Task: estimate the DFT-HSE06 result for a neutral Ba vacancy in Ba4Pd3 (space group I-43d) (28-atom cell, Ba-rich) (remark: doubtful: it includes the strain energy of another functional's geometry).
Answer: formation enthalpy 1.47 eV

Task: estimate the DFT-PBEsol result for a neutral Zr-on-Mn antisite in Na2MnZrSe4 (space group P2/m) (32-atom cell, from the pure elements) (remark: not the ground state).
Answer: formation enthalpy -2.53 eV

Task: estimate the DFT-PBEsol result for a neutral vacancy on the Se sublattice (site 1 of 3) in Pb$_{6}$Se$_{5}$Te (space group Pmmm) (vs. pure elements, 24 atoms/cell).
Answer: formation enthalpy 2.20 eV

Q: What does optPBE-vdW give for neutral N at an interstitial site in W$_{2}$Ir$_{3}$Zn (space group P4/mmm) (vs. pure elements, 24 atoms/cell) (remark: doubtful: it includes the strain energy of another functional's geometry)?
A: The formation enthalpy is 1.27 eV.

Q: What does DFT-HSE06 give for a neutral Sc vacancy (site 2 of 2) in Y2Sc2GaN5 (space group R3m) (30-atom cell, from the pure elements) (remark: doubtful: it includes the strain energy of another functional's geometry)?
A: The formation enthalpy is 11.22 eV.

Q: What does optB88-vdW give for a neutral vacancy on the Pb sublattice (site 1 of 2) in Pb$_{4}$SnS$_{5}$ (space group C2/m) (vs. pure elements, 30 atoms/cell) (remark: doubtful: it includes the strain energy of another functional's geometry)?
A: The formation enthalpy is 2.32 eV.

Task: estimate the PET-MAD-S 1.6 (machine-learned potential) result for a neutral Zn-on-Mg antisite (next to 3 Mg, 1 Sn and 12 Zn) in Mg3Zn8Sn (space group P3m1) (36-atom cell, from the pure elements).
Answer: formation enthalpy 0.69 eV

Task: estimate the DFT-HSE06 result for a neutral vacancy on the Ge sublattice in Hg$_{2}$SnGeAs$_{4}$ (space group I$\bar{4}$) (vs. pure elements, 32 atoms/cell) (remark: doubtful: it includes the strain energy of another functional's geometry).
Answer: formation enthalpy 2.05 eV